Simulation summary

crystal; functional; shortest Ir_ads–Ir_surf distance [Å]; closest C(ads)–Ir(surf) contact [Å]; longest intra-adsorbate Ir-C bond length [Å]; longest intra-adsorbate C-O bond length [Å]
Ir(CO)2 adsorbed on the Ir (211) facet; rev-vdW-DF2; 2.66; 2.04; 2.04; 1.18